Simulation summary

DFT-r2SCAN run on YAu2GaAl (P4/nmm), (112)-oriented surface, terminated by AuGa over Y2Au2Al2 finished: work function = 4.17 eV